formula	space group	case	functional	remark	substitution energy [eV]
La3Co2Ge4	C2/m	As substituting for Ge (3-fold site), 1 in 12	r2SCAN	-	-0.8
NaCl-type HfC	-	substitutional Na impurity at the Hf site, 1 out of 16	vdW-DF3-opt1	-	7.2
BaCa$_{2}$Mg$_{2}$In$_{2}$	R-3m	substitutional Ge impurity at the In site, 1 out of 8	PBEsol	-	-0.4
SrCaS$_{2}$O$_{8}$	P-3m1	substitutional Cl impurity at the O site (1-fold site), 1 out of 24	AM05	doubtful: it includes the strain energy of another functional's geometry	2.8
CaTl$_{2}$O$_{4}$	Cmcm	substitutional In impurity at the Tl site, 1 out of 12	r2SCAN	-	-2.6
ordered Hg$_{0.4}$Zn$_{0.6}$Se	Cm	substitutional Ga impurity at the Zn site (site 1 of 3), 1 out of 9	LDA	doubtful: it includes the strain energy of another functional's geometry	0.9
cubic Hf$_{3}$N$_{4}$	-	substitutional Cu impurity at the Hf site, 1 out of 12	LDA	doubtful: it includes the strain energy of another functional's geometry	8.1
pyrite-type PdN$_{2}$	-	substitutional Be impurity at the Pd site, 1 out of 8	r2SCAN-L	doubtful	0.0
Mg$_{3}$HfTi$_{2}$N$_{6}$	C2/m	substitutional C impurity at the N site (site 2 of 2), 1 out of 18	PBEsol	-	3.9
SrLa2SnO6	R-3	K substituting for Sr, 1 in 4	HSE06	doubtful: it includes the strain energy of another functional's geometry	5.6
HfTaNi6	P-6m2	Pt substituting for Ni (site 1 of 2), 1 in 18	r2SCAN	-	-0.8
cubic double perovskite Sr$_{2}$AlTaO$_{6}$	-	substitutional Ca impurity at the Sr site, 1 out of 8	MACE-MPA-0 (machine-learned potential)	-	0.2
ilmenite NiTiO$_{3}$	R-3	substitutional Pt impurity at the Ni site, 1 out of 8	HSE06	not the ground state; doubtful: it includes the strain energy of another functional's geometry	4.6
Rh$_{4}$CuZnGa$_{2}$	P4/mmm	substitutional Pb impurity at the Ga site (site 2 of 2), 1 out of 8	HSE06	doubtful: it includes the strain energy of another functional's geometry	1.6
Ge$_{2}$Si$_{3}$C$_{3}$	Pm	substitutional In impurity at the Ge site (site 2 of 2), 1 out of 8	r2SCAN	-	-0.3
Ba2TiO4	P21/c	Si substituting for Ti, 1 in 4	r2SCAN+D3(BJ)-ATM	doubtful: it includes the strain energy of another functional's geometry	0.3
Ca$_{2}$AuAg	Fm-3m	substitutional Cu impurity at the Au site, 1 out of 8	HSE06	-	1.4
HgZn$_{3}$Se$_{2}$Te$_{2}$	P3m1	substitutional P impurity at the Se site (next to 4 Zn), 1 out of 8	HSE06	doubtful: it includes the strain energy of another functional's geometry	1.7
Co$_{3}$Ga	Fm-3m	substitutional Pd impurity at the Co site (next to 8 Co), 1 out of 24	r2SCAN	-	0.3
La$_{2}$Ni$_{2}$Ga	P4/mbm	substitutional Fe impurity at the Ni site, 1 out of 12	r2SCAN	-	1.8
TiTaCr4	F-43m	Sc substituting for Ti, 1 in 4	r2SCAN	-	0.7
A15 Mo3Sn	Pm-3n	Y substituting for Mo, 1 in 24	HSE06	-	0.6
Na$_{10}$SrSn$_{12}$	I-43m	substitutional In impurity at the Sn site, 1 out of 24	r2SCAN+SOC	doubtful: it includes the strain energy of another functional's geometry	0.7
Se$_{2}$Cl	C2/m	substitutional P impurity at the Se site (3-fold site), 1 out of 24	r2SCAN+D4+SOC	doubtful: it includes the strain energy of another functional's geometry	0.1
CdZn$_{3}$Se$_{3}$Te	R3m	substitutional Ag impurity at the Cd site, 1 out of 4	r2SCAN	-	1.7
In$_{3}$Ga$_{3}$P$_{5}$As	Pm	substitutional Si impurity at the Ga site (site 1 of 3), 1 out of 6	PBEsol	doubtful	1.1
ordered Ga$_{0.75}$Al$_{0.25}$Sb	Pm	substitutional Cd impurity at the Al site, 1 out of 4	r2SCAN+rVV10	-	0.8
TaV$_{2}$ Laves phase	Fd-3m	substitutional Nb impurity at the vanadium site, 1 out of 16	MS-PBEl	doubtful: it includes the strain energy of another functional's geometry	0.4
La4Ti3O12	R-3	Ba substituting for La (6-fold site), 1 in 12	LDA	doubtful: it includes the strain energy of another functional's geometry	4.0
In$_{7}$Sn$_{2}$	P-31m	substitutional Si impurity at the Sn site, 1 out of 6	r2SCAN+SOC	doubtful: it includes the strain energy of another functional's geometry	0.9
B$_{2}$PAs	Cm	substitutional Se impurity at the P site, in-plane biaxial strain of +1.2%, (10-10) orientation (pseudocubic {211}), 1-in-9 substitution	MACE-MPA-0 (machine-learned potential)	-	1.1
SrNiCuSi	P-6m2	substitutional Au impurity at the Cu site, 1 out of 8	r2SCAN	-	-0.2